Within BEEF-vdW on rescaled rev-vdW-DF2 geometries, Cl-doped stepped Rh(211) (one substitutional dopant in the top plane) (Cl shifts off the site during geometry optimization) (remark: the same calculation in rev-vdW-DF2 missed its lab check on pure metals) is found to have a formation energy of substitutional Cl on the Rh site relative to HCl(g) − 1/2 H2(g) and Rh(s) of -1.01 eV and a segregation energy relative to the equivalent site 4.5 Å below the surface (negative if this site is favored) of -4.55 eV.
Within r2SCAN on HSE06 geometries, the point defect Co_i in monoclinic HfO2 (charge 0, spin 1/2, about C1 symmetry, nucleus: Hf with 7 O at 2.10 to 2.26 Å and 1 Co at 2.75 Å, 2.75 Å from the atom with the most spin) (remark: hardly checked against measurements for such a metal; the orbital term is left out, and may be large; the isotropic part lacks core polarization) is found to have an A_iso(¹⁷⁷Hf) of -2.52 MHz and a dipolar ¹⁷⁷Hf hyperfine coupling constant T (A∥ = a_iso + 2T) of -2.96 MHz.